Task: estimate the PBE result for pyrite-type platinum diantimonide in No. 205.
Answer: density of states within about 0.4 eV of the Fermi level 0.205 states/eV per atom, shear modulus (Hill average) 54.80 GPa, Young's modulus (Hill average) 140.1 GPa, elastic constant C11 207.2 GPa, elastic constant C12 54.43 GPa and elastic constant C44 43.75 GPa
In experiments on PtSb2 (Pa-3), the C11 is 260 GPa (pyrite, single crystal, 298 K, ultrasonic pulse-echo), the C12 is 68 GPa (pyrite, single crystal, 298 K, ultrasonic pulse-echo) and the C44 is 59 GPa (pyrite, single crystal, 298 K, ultrasonic pulse-echo).

Q: What does PBEsol give for intermetallic CuIn3 in No. 123 (remark: doubtful: it includes the strain energy of another functional's geometry)?
A: The formation energy is 0.07 eV per atom.

Task: estimate the PBE result for Ge2Pb3Se5 in No. 166 (at 1 GPa).
Answer: volume 26.5 Å³ per atom

Q: What does r2SCAN give for Ge3Si3Ta10 in No. 42 (remark: doubtful: it includes the strain energy of another functional's geometry)?
A: The formation energy is -0.51 eV per atom.

Task: estimate the PBE result for triiron silicide in No. 225.
Answer: formation energy -0.30 eV per atom
Experiment gives it a formation enthalpy of -93.8 kJ/mol (298 K).

Task: estimate the PBE result for tin triphosphide in No. 166 (at 8 GPa) (remark: without LO-TO splitting).
Answer: highest zone-center phonon frequency 371 cm⁻¹

Q: What does MACE-MPA-0 (machine-learned potential) give for the vanadium molybdenum nitride VMoN2 in No. 187 (remark: without LO-TO splitting)?
A: The highest zone-center phonon frequency is 569 cm⁻¹.

Task: estimate the PBE result for C2SiZr in No. 160.
Answer: volume 13.4 Å³ per atom